Q: What does DFT (LDA) give for GeSi11 (Cm) (-2.4% biaxial strain in the (001) plane, other dimensions held)?
A: The energy relative to the unstrained structure is 17.27 meV per atom and the mean in-plane stress (negative in compression) is -6.141 GPa.

Q: What does DFT-r2SCAN give for Rb2NiF6 (Fm-3m) (remark: doubtful: it includes the strain energy of another functional's geometry)?
A: The formation energy per atom is -2.47 eV/atom.

Task: estimate the DFT-r2SCAN result for LaHfNO2 (Pmma).
Answer: cell volume per atom 14.0 Å³/atom

Q: What does DFT-PBEsol give for β-Mg3As2?
A: The computed electronic band gap is 0.89 eV.
As measured, Mg3As2 (cubic, Ia-3) has a band gap of 2.6 eV.

Q: What does EAM (force field) give for Fe2PtNi (Cmmm)?
A: The B_0 is 172 GPa.

Task: estimate the MACE-MPA-0 (machine-learned potential) result for γ'-MoC (P6_3/mmc).
Answer: cell volume per atom 10.3 Å³/atom

Task: estimate the DFT-PBE result for MnZrO3 (R-3) (lattice parameters set to MnTiO3 values).
Answer: average nearest-neighbor distance 1.995 Å and mean distance d_avg of the 6 nearest atoms from the Zr site 2.077 Å

Q: What does DFT-r2SCAN give for rock-salt LuTe (Fm-3m) (remark: without LO-TO splitting)?
A: The top zone-centre optical mode is 145 cm⁻¹.